First-principles data

formula & case & method & remark & formation energy of the added O (relative to O2 at 0 K, uncorrected) [eV] \\
\hline
polar Pca2_1 Hf0.5Zr0.5O2(001) slab between the (110) faces of two tungsten electrodes shorted together & 8 cation planes, ordered alloy, bcc W in-plane strained to the film, abrupt interfaces and one domain, polarization from a cubic fluorite reference pointing toward the top interface, single O atom inserted between cation planes 4 and 5 from the bottom, one per 79 Å², neutral & PBEsol on r2SCAN+rVV10 geometries & not checked against measurements & 1.29 \\